At the RPBE on rescaled rev-vdW-DF2 geometries level, Ni_Rh in RhAl(110) (Al/Rh-terminated, site depth 2.3 Å) (remark: the same calculation in rev-vdW-DF2 missed its lab check on pure metals) shows a substitutional defect formation energy E_f (μ_Ni from ferromagnetic bulk Ni, μ_Rh from bulk Rh) of 0.90 eV and a segregation energy relative to the equivalent site 4.3 Å below the surface (negative if this site is favored) of -0.19 eV. At the RPBE on rescaled rev-vdW-DF2 geometries level, Zn substituting for one Mo atom at a depth of 1.5 Å in Si-terminated Mo3Si(110) (off-site relaxation of Zn) (remark: the same calculation in rev-vdW-DF2 missed its lab check on pure metals) shows an E_f(Zn_Mo) with respect to solid Zn and Mo of 1.00 eV and a segregation energy relative to the equivalent site 4.1 Å below the surface (negative if this site is favored) of -0.67 eV. At the BEEF-vdW on rescaled rev-vdW-DF2 geometries level, a single aluminum atom substituted into the tantalum lattice 4.6 Å beneath the (110) face (remark: the same calculation in rev-vdW-DF2 missed its lab check on pure metals) shows an E_f(Al_Ta) with respect to solid Al and Ta of -0.33 eV. At the BEEF-vdW on rescaled rev-vdW-DF2 geometries level, a single I-for-Co substitution in the surface plane of CoSi2(110) with mixed Co/Si termination (off-site relaxation of I) (remark: the same calculation in rev-vdW-DF2 missed its lab check on pure metals) shows an E_sub (I from HI(g) − ½ H2(g), Co to FM bulk Co) of 0.03 eV and a segregation energy relative to the equivalent site 3.8 Å below the surface (negative if this site is favored) of -5.07 eV. At the BEEF-vdW on rescaled rev-vdW-DF2 geometries level, B in place of one Si atom 2.3 Å below the Mo/Si-terminated tetragonal MoSi2(110) surface (remark: the same calculation in rev-vdW-DF2 missed its lab check on pure metals) shows a substitutional impurity formation energy (μ_B set by gaseous BH3 minus 3/2 H2, μ_Si by bulk solid Si) of 0.70 eV and a segregation energy relative to the equivalent site 4.5 Å below the surface (negative if this site is favored) of -0.10 eV. At the rev-vdW-DF2 level, a single bromine atom substituted into the molybdenum lattice 0.7 Å beneath the (111) face (off-site relaxation of Br) (remark: this method missed its lab check on pure metals) shows a Br_Mo defect formation energy with chemical potentials fixed by gas-phase HBr minus ½ H2 for Br and the elemental solid for Mo of -1.16 eV and a segregation energy relative to the equivalent site 5.2 Å below the surface (negative if this site is favored) of -4.89 eV. According to r2SCAN+rVV10 on rescaled rev-vdW-DF2 geometries, O in place of one Ir atom 2.3 Å below the Al/Ir-terminated IrAl(110) surface (O relaxes off the site) (remark: the same calculation in rev-vdW-DF2 missed its lab check on pure metals; metastable, as the impurity lies over 1 eV lower away from the site) has a formation energy of substitutional O on the Ir site relative to H2O(g) − H2(g) and Ir(s) of 2.23 eV and a segregation energy relative to the equivalent site 4.4 Å below the surface (negative if this site is favored) of -0.34 eV. According to BEEF-vdW on rescaled rev-vdW-DF2 geometries, C in place of one Pd atom in the top plane of the Pd(111) surface (C relaxes off the site) (remark: the same calculation in rev-vdW-DF2 missed its lab check on pure metals) has a substitution energy E_subst with CH4 gas minus 2 H2 as the C source and solid Pd as the Pd sink of 2.15 eV and a segregation energy relative to the equivalent site 4.5 Å below the surface (negative if this site is favored) of -0.52 eV. At the RPBE on rescaled rev-vdW-DF2 geometries level, Cu-substituted tetragonal WSi2(112) (Si-terminated, one Si → Cu, site depth 4.4 Å) (remark: the same calculation in rev-vdW-DF2 missed its lab check on pure metals) shows an E_f(Cu_Si) with respect to solid Cu and Si of 1.55 eV. According to DFT-r2SCAN, substitutional In on the Ru site in amorphous Ru50Ta50 (averaged over sites) (remark: not checked against measurements; a learned potential made the glass; only 2 sites gave a value) has a substitutional energy with respect to bulk indium and bulk ruthenium of 0.94 eV. At the rev-vdW-DF2 level, S substituting for one Ni atom 1.7 Å beneath the (100) surface of ferromagnetic Ni (off-site relaxation of S) (remark: this method missed its lab check on pure metals; metastable, as the impurity lies over 1 eV lower away from the site) shows an E_sub (S vs. H2S(g) − H2(g), Ni vs. FM solid Ni) of 0.03 eV and a segregation energy relative to the equivalent site 5.2 Å below the surface (negative if this site is favored) of -0.22 eV. At the r2SCAN+rVV10 on rescaled rev-vdW-DF2 geometries level, one Ti atom filling a single Si vacancy in the top atomic layer of the Si-terminated (10-12) facet of NbSi2 (remark: the same calculation in rev-vdW-DF2 missed its lab check on pure metals) shows an E_f(Ti_Si) with respect to solid Ti and Si of 1.30 eV and a segregation energy relative to the equivalent site 4.1 Å below the surface (negative if this site is favored) of 0.34 eV. According to r2SCAN+rVV10 on rescaled rev-vdW-DF2 geometries, C in place of one Ti atom 5.1 Å below the Si/Ti-terminated Ti5Si3(0001) surface (C relaxes off the site) (remark: the same calculation in rev-vdW-DF2 missed its lab check on pure metals; the slab may have a lower magnetic state) has a substitution energy E_subst with CH4 gas minus 2 H2 as the C source and solid Ti as the Ti sink of 3.60 eV. According to r2SCAN+rVV10 on rescaled rev-vdW-DF2 geometries, oxygen replacing one host atom in the outermost plane of the copper (111) surface (off-site relaxation of O) (remark: the same calculation in rev-vdW-DF2 missed its lab check on pure metals) has a formation energy of substitutional O on the Cu site relative to H2O(g) − H2(g) and Cu(s) of 1.65 eV and a segregation energy relative to the equivalent site 4.1 Å below the surface (negative if this site is favored) of -1.01 eV. At the r2SCAN+rVV10 on rescaled rev-vdW-DF2 geometries level, oxygen replacing one host atom in the outermost plane of the rhodium (100) surface (off-site relaxation of O) (remark: the same calculation in rev-vdW-DF2 missed its lab check on pure metals) shows a formation energy of substitutional O on the Rh site relative to H2O(g) − H2(g) and Rh(s) of 0.70 eV and a segregation energy relative to the equivalent site 3.7 Å below the surface (negative if this site is favored) of -3.08 eV. According to RPBE on rescaled rev-vdW-DF2 geometries, B substituting for one Si atom at a depth of 1.9 Å in Si-terminated PtSi(011) (axes chosen so that b < a < c) (remark: the same calculation in rev-vdW-DF2 missed its lab check on pure metals) has a substitutional impurity formation energy (μ_B set by gaseous BH3 minus 3/2 H2, μ_Si by bulk solid Si) of 0.45 eV and a segregation energy relative to the equivalent site 5.1 Å below the surface (negative if this site is favored) of -0.10 eV. According to rev-vdW-DF2, germanium replacing one host atom in the outermost plane of the aluminum (111) surface (remark: this method missed its lab check on pure metals) has an E_f(Ge_Al) with respect to solid Ge and Al of 0.10 eV and a segregation energy relative to the equivalent site 4.7 Å below the surface (negative if this site is favored) of -0.30 eV. According to BEEF-vdW on rescaled rev-vdW-DF2 geometries, one tungsten atom incorporated on the cobalt sublattice of CoSi at 3.0 Å below the Co/Si-terminated (100) face (remark: the same calculation in rev-vdW-DF2 missed its lab check on pure metals; the clean slab may be magnetic) has an energy to replace one cobalt atom with tungsten, using solid tungsten and ferromagnetic solid cobalt as reservoirs of 2.13 eV. According to r2SCAN+rVV10 on rescaled rev-vdW-DF2 geometries, Ir(211) (stepped surface) with O on one top-plane Ir site (off-site relaxation of O) (remark: the same calculation in rev-vdW-DF2 missed its lab check on pure metals) has a formation energy of substitutional O on the Ir site relative to H2O(g) − H2(g) and Ir(s) of 0.56 eV and a segregation energy relative to the equivalent site 4.6 Å below the surface (negative if this site is favored) of -3.63 eV. According to rev-vdW-DF2, W in place of one Si atom in the top plane of the Si-terminated IrSi(011) surface (axes b < a < c) (remark: this method missed its lab check on pure metals) has an E_f(W_Si) with respect to solid W and Si of 2.97 eV. At the rev-vdW-DF2 level, C in place of one Si atom in the top plane of the Si-terminated C49-TiSi2(021) surface (axes a < c < b) (remark: this method missed its lab check on pure metals; the real surface would probably be partly covered by its own adatoms) shows a substitution energy E_subst with CH4 gas minus 2 H2 as the C source and solid Si as the Si sink of 2.10 eV and a segregation energy relative to the equivalent site 5.4 Å below the surface (negative if this site is favored) of -0.79 eV. According to PBEsol on r2SCAN geometries, substitutional Mg on the Ta site in amorphous Ta50Si20N30 (averaged over sites) (remark: not checked against measurements; a learned potential made the glass) has a substitutional energy with respect to bulk magnesium and bulk tantalum of 0.90 eV. According to r2SCAN+rVV10 on rescaled rev-vdW-DF2 geometries, Ta substituting for one Al atom at a depth of 2.8 Å in Al-terminated RuAl(100) (remark: the same calculation in rev-vdW-DF2 missed its lab check on pure metals) has an E_f(Ta_Al) with respect to solid Ta and Al of -0.29 eV and a segregation energy relative to the equivalent site 5.8 Å below the surface (negative if this site is favored) of 0.27 eV. According to r2SCAN+rVV10 on rescaled rev-vdW-DF2 geometries, a single sulfur atom substituted into the tungsten lattice 2.2 Å beneath the (110) face (remark: the same calculation in rev-vdW-DF2 missed its lab check on pure metals) has a formation energy of substitutional S on the W site relative to H2S(g) − H2(g) and W(s) of 2.77 eV and a segregation energy relative to the equivalent site 4.4 Å below the surface (negative if this site is favored) of 0.07 eV. According to RPBE on rescaled rev-vdW-DF2 geometries, Mg_Co in CoAl(110) (Al/Co-terminated, site depth 2.1 Å) (remark: the same calculation in rev-vdW-DF2 missed its lab check on pure metals) has an energy to replace one cobalt atom with magnesium, using solid magnesium and ferromagnetic solid cobalt as reservoirs of 1.55 eV and a segregation energy relative to the equivalent site 4.1 Å below the surface (negative if this site is favored) of -0.76 eV. At the r2SCAN+rVV10 on rescaled rev-vdW-DF2 geometries level, C substituting for one Zr atom at a depth of 4.6 Å in Si-terminated ZrSi2(021) (axes c < a < b, C relaxes off the site) (remark: the same calculation in rev-vdW-DF2 missed its lab check on pure metals) shows a substitution energy E_subst with CH4 gas minus 2 H2 as the C source and solid Zr as the Zr sink of 6.86 eV. At the r2SCAN+rVV10 on rescaled rev-vdW-DF2 geometries level, B in place of one Co atom in the top plane of the ferromagnetic Co(0001) surface (remark: the same calculation in rev-vdW-DF2 missed its lab check on pure metals) shows a B_Co defect formation energy with chemical potentials from gas-phase BH3 minus 3/2 H2 for B and the ferromagnetic elemental solid for Co of -0.57 eV and a segregation energy relative to the equivalent site 4.0 Å below the surface (negative if this site is favored) of -0.53 eV. According to rev-vdW-DF2, O substituting for one Ta atom at a depth of 0.8 Å in Si-terminated TaSi2(10-12) (off-site relaxation of O) (remark: this method missed its lab check on pure metals; a host atom moved far off its site; metastable, as a structure with a displaced host atom lies lower) has a formation energy of substitutional O on the Ta site relative to H2O(g) − H2(g) and Ta(s) of 1.56 eV and a segregation energy relative to the equivalent site 4.2 Å below the surface (negative if this site is favored) of -2.27 eV. According to rev-vdW-DF2, Ge in place of one Si atom in the top plane of the Si-terminated MnP-type RhSi(011) surface (axes chosen so that b < a < c) (remark: this method missed its lab check on pure metals) has an E_f(Ge_Si) with respect to solid Ge and Si of 0.16 eV and a segregation energy relative to the equivalent site 4.2 Å below the surface (negative if this site is favored) of -0.47 eV. At the BEEF-vdW on rescaled rev-vdW-DF2 geometries level, a single Ni-for-Al substitution in the surface plane of Al3Sc(111) with mixed Al/Sc termination (off-site relaxation of Ni) (remark: the same calculation in rev-vdW-DF2 missed its lab check on pure metals) shows a substitutional defect formation energy E_f (μ_Ni from ferromagnetic bulk Ni, μ_Al from bulk Al) of 0.28 eV and a segregation energy relative to the equivalent site 4.9 Å below the surface (negative if this site is favored) of 0.31 eV. At the RPBE on rescaled rev-vdW-DF2 geometries level, a single molybdenum atom substituted into the ruthenium lattice 4.4 Å beneath the (10-11) face (remark: the same calculation in rev-vdW-DF2 missed its lab check on pure metals) shows an E_f(Mo_Ru) with respect to solid Mo and Ru of -0.26 eV. At the RPBE on rescaled rev-vdW-DF2 geometries level, H in place of one Al atom 2.1 Å below the Al/Ni-terminated NiAl(110) surface (H sits at the side of the vacancy, whose formation is included) (remark: the same calculation in rev-vdW-DF2 missed its lab check on pure metals) shows a substitution energy (H taken from gaseous ½ H2, Al returned to solid Al) of 2.56 eV and a segregation energy relative to the equivalent site 4.2 Å below the surface (negative if this site is favored) of -0.03 eV.